DFT results

PBEsol on HSE06 geometries predicts that a nearest-neighbor V_Zn–Al_Zn pair in wurtzite zinc monoxide (charge 0, spin 1/2, about C1 symmetry, nucleus: Zn with 4 O at 1.97 to 1.98 Å, 4.81 Å from the atom with the most spin) (remark: the isotropic part lacks core polarization) has an isotropic part of the zinc-67 hyperfine coupling of -3.14 MHz and an axial component (A∥ − A_iso)/2 of the ⁶⁷Zn hyperfine tensor of 0.62 MHz.